First-principles data

* Rb4Ag3Cl10 (space group I4/mmm): r2SCAN+rVV10 Ag 4d projected DOS at the Fermi level (states/eV per Ag atom) 0.50, Cl 3p projected DOS at the Fermi level (states/eV per Cl atom) 0.27
* C16H12 (space group P21/c, #14): r2SCAN+rVV10 electron effective mass 4.50 m_0
* CaF5Mo (space group C2/c, #15): r2SCAN+U principal EFG component V_zz at the Ca site -3.20 ×10²¹ V/m², Ca-site field-gradient asymmetry parameter 0.21, magnitude of the Ca quadrupole coupling constant 3.16 MHz, highest-frequency Ca NQR line 0.674 MHz, principal EFG component V_zz at the Mo site 8.65 ×10²¹ V/m², Mo-site field-gradient asymmetry parameter 0.93
* Ga2Sm3 (space group I4/mcm, #140): r2SCAN meta-GGA net magnetic moment excluding 4f moments 0.00 μB per formula unit